First-principles data

- Ge$_{3}$Si$_{4}$C$_{3}$ (No. 8), (100) in-plane biaxial strain of +0.5%: DFT (r2SCAN) electronic density of states near the Fermi level (within about 0.2 eV) 0.084 states/eV per atom, E$_{strained}$ − E$_{unstrained}$ 0.476 meV per atom, average in-plane stress (tensile positive) 1.065 GPa
- PbGe$_{3}$Te$_{4}$ (No. 160): hybrid DFT (HSE06) calculated direct band gap 1.062 eV, median of the energy distribution of optical transitions 2.676 eV
- ZnIn$_{4}$P$_{4}$Se (No. 160), (0001) in-plane biaxial strain of +2.4%: hybrid DFT (HSE06) E$_{strained}$ − E$_{unstrained}$ 12.57 meV per atom, average in-plane stress (tensile positive) 3.220 GPa
- Rh$_{7}$Zn (No. 225): PET-OMat-S (machine-learned potential) cell volume per atom 14.0 A^3/atom